crystal & symmetry & system & functional & formation energy [eV] \\
\hline
Ga2Al2NP3 & R3m & neutral Al-on-P antisite (next to 3 Al and 1 Ga), 32-atom cell, from the pure elements & SevenNet-l3i5 (machine-learned potential) & 3.19 \\